DFT results

Within GFN1-xTB (tight binding), WSi3C4 [Amm2] is found to have a bulk modulus B of 191 GPa.

GaAlIn2Te4 [Cm] was studied in GAM (remark: doubtful: it relaxed to a cell whose proportions differ from the given one's by over 8%), where its V/N equals 39.1 A^3/atom.

Within GGA-PBEsol, Ca3SrS4 [P4/mmm] is found to have an elastic modulus C13 of 21.67 GPa, an elastic modulus C33 of 134.6 GPa, an elastic modulus C44 of 31.22 GPa, a Poisson's ratio from the Hill-averaged bulk and shear moduli of 0.227, a polycrystalline longitudinal sound velocity of 6.132 km s⁻¹ and a speed of sound (shear waves, polycrystal) of 3.646 km s⁻¹.

Within vdW-DF-C09, ScNaSeTe [R3m] is found to have a Debye temperature from elastic constants of 277.4 K.

Within MACE-MPA-0+D3(BJ) (machine-learned potential), GaTaO4 [F-43m] (remark: without LO-TO splitting) is found to have a highest phonon wavenumber at q = 0 (without LO–TO splitting) of 950 cm-1.

L21 AlRh2Mn was studied in r²SCAN, where its magnetization M equals 1.09 μB/atom.

HfP2O6F2 [P-3m1] was studied in r2SCAN+D3(BJ), where its effective mass of electrons equals 0.97 m0.

CdI2-type stannic selenide (biaxially strained by -1.5% in the (0001) plane) was studied in rev-vdW-DF2 (remark: without LO-TO splitting), where its highest phonon wavenumber at q = 0 (without LO–TO splitting) equals 244 cm-1.

Within PET-OMAD-S (machine-learned potential), hR24-tungsten triboride is found to have a V/N of 9.1 A^3/atom.

Within GGA-PBEsol, Sn2LaGe2 [P-3m1] is found to have a ρ0 × λ (∥ c) of 18.70 10⁻¹⁶ Ω m².

AuKCsAs [Ama2] was studied in HSE (remark: without LO-TO splitting), where its highest phonon wavenumber at q = 0 (without LO–TO splitting) equals 205 cm-1.

Within HSE, Sr2SiO4 (distrontium silicate) [I4/mmm] is found to have a calculated minimum direct band gap of 6.272 eV.

AlInO3 [R3m] was studied in r²SCAN (remark: without LO-TO splitting), where its highest phonon wavenumber at q = 0 (without LO–TO splitting) equals 671 cm-1.

Within DFT-LDA, AlIrTiMg [F-43m] is found to have a V/N of 14.4 A^3/atom.

Pb3Se4 [C2/m] was studied in BEEF-vdW, where its density of states N(E) averaged over approximately EF ± 0.2 eV equals 0.557 states/eV per atom.

LaIrSn3 [I4mm] was studied in rMS-RPBEl, where its V/N equals 25.1 A^3/atom.

Zn5MgSe6 [P3m1] was studied in r²SCAN, where its V/N equals 23.3 A^3/atom.

SrCuAsF [P4/nmm] was studied in PET-MAD-S 1.6 (machine-learned potential) (remark: without LO-TO splitting), where its highest phonon wavenumber at q = 0 (without LO–TO splitting) equals 314 cm-1.

Within PET-OMAD-S (machine-learned potential), AlInBeSe4 [I-4] is found to have an elastic modulus C44 of 35.52 GPa, a Poisson's ratio from the Hill-averaged bulk and shear moduli of 0.256, a polycrystalline longitudinal sound velocity of 4.072 km s⁻¹, a speed of sound (shear waves, polycrystal) of 2.330 km s⁻¹ and a Debye temperature from elastic constants of 268.6 K.

Within RPA@r2SCAN, RhCoF6 [R-3] (remark: doubtful: it includes the strain energy of another functional's geometry) is found to have a formation energy from the elements of -1.76 eV atom⁻¹.

Al2CuNi [P3m1] was studied in rSCAN, where its V/N equals 13.1 A^3/atom.

PbZr3 [P63/mmc] was studied in GGA-PBEsol, where its V/N equals 22.1 A^3/atom.

Experiment gives unstrained FeCo (phase not stated) a band gap of 0 eV (metallic, no gap). Within HSE, B2 FeCo ((110)-plane biaxial strain: +2.4%, cell clamped out of plane) is found to have a calculated bandgap energy of 0.00 eV.

Within GAM, SnGe3O8 [Immm] (remark: doubtful: it includes the strain energy of another functional's geometry) is found to have an excess enthalpy over a mechanical mixture of P42/mnm GeO2 and P42/mnm SnO2 of 38.31 meV atom⁻¹.

Within HSE, Heusler GaNi2Ti [Fm-3m] is found to have a calculated bandgap energy of 0.00 eV.

Within PET-MAD-S 1.6 (machine-learned potential), PdSr2Ge [Amm2] is found to have a Hill shear modulus of 19.21 GPa, a Hill Young's modulus EH of 50.40 GPa, a Poisson's ratio from the Hill-averaged bulk and shear moduli of 0.311, a polycrystalline longitudinal sound velocity of 3.709 km s⁻¹, a speed of sound (shear waves, polycrystal) of 1.941 km s⁻¹ and a Debye temperature from elastic constants of 210.8 K.

Within HSE, Li2TlPO4 [I-42m] (-1.5% uniaxial strain along [100], other dimensions held) is found to have a ⟨dNN⟩ of 1.826 angstrom, a shortest O–neighbor distance in the first coordination shell of 1.547 angstrom and a longest O bond length in the first coordination shell of 1.547 angstrom.

Within DFT-LDA, GaBiO3 [Cm] is found to have a V/N of 12.7 A^3/atom.

RhPt3B4 [C222] was studied in RPA@r2SCAN (remark: doubtful: the cell and its end members may not have kept one structure), where its excess enthalpy over a mechanical mixture of I4/mmm PtB and I4/mmm RhB equals -16.91 meV atom⁻¹.

Within PBEsol+SOC, Sc2TiPd3 [Cmmm] is found to have a density of states N(E) averaged over approximately EF ± 0.2 eV of 0.852 states/eV per atom.

Within LDA+SOC, YRhC2 [Amm2] (-2% uniaxial strain along [010]) (remark: doubtful) is found to have a Fermi-surface average of vF of 3.481 10⁵ m/s.

Within LDA (VWN), YMoGe [P4/nmm] is found to have a density of states N(E) averaged over approximately EF ± 0.2 eV of 0.891 states/eV per atom and a maximum spin magnetic moment on a single atom of 0.000 μB.